| Crystal | Symmetry | System | Theory | Remark | Electron effective mass [electron masses] |
|---|---|---|---|---|---|
| ordered Mg₀.₅Cd₀.₅S₀.₂₅Se₀.₂₅Te₀.₅ | Pmm2 | - | r²SCAN | - | 0.18 |
| InGa₅Te₆ | - | sheet, biaxial in-plane strain ε = -2.4% | GGA-PBEsol | - | 0.39 |
| Cd₃SSe₂ | R3 | +3% biaxial (0001) strain at constant perpendicular cell length | PBE+D3(BJ) | - | 0.07 |
| Cu5Cl3Br2 | Immm | - | PBE+rVV10L+U | - | 0.23 |
| Sr2MgB2O6 | C2/m | -0.75% biaxial strain in the (010) plane | WC | - | 0.48 |
| vacancy-ordered double perovskite cesium platinum iodide | - | (111) in-plane biaxial strain of +0.8% | GGA-PBEsol | - | 0.34 |
| Tl₆SeO₆ | R3̄ | keeping the Tl₆TeO₆ lattice | GGA-PBE | - | 0.44 |
| ordered HfS₀.₂₅Se₁.₇₅ | Cm | (100) in-plane biaxial strain of +1.2% | rev-vdW-DF2 | doubtful | 0.49 |
| YScLa2O6 | P21/c | - | GGA-PBEsol | - | 1.49 |
| CaCO3 | Pnma | +2% uniaxial strain along [001], other dimensions held | GGA-PBE | - | 1.40 |
| SnSi₅C₆ | P3m1 | under an applied pressure of 1.5 GPa | r²SCAN | - | 0.42 |
| ordered Sn₀.₇₅Si₀.₂₅O₂ | Immm | +2.25% biaxial (001) strain at constant perpendicular cell length | GGA-PBEsol | - | 0.18 |